C6H8I4Hg2N2 (P-1) was studied in rVV10 (remark: without LO-TO splitting), where its maximum zone-center phonon frequency (no LO-TO splitting) equals 3066 cm⁻¹.

C4H14I2CoN2O6 (P2_1/c) was studied in r2SCAN, where its magnetic moment equals 0.10 μB per atom.

hafnium titanate (Pm) (on the lattice of HfZrO4) was studied in HSEsol, where its calculated bandgap equals 3.81 eV. Measurements on HfTiO4 (orthorhombic, Pbcn) find an optical gap of 3.42 eV (film, as deposited, indirect allowed transition, XPS Hf:Ti 0.48:0.52, optical absorption).

Within r2SCAN, Ag3Co4 (I4/mmm) is found to have a magnetic moment of 1.03 μB per atom.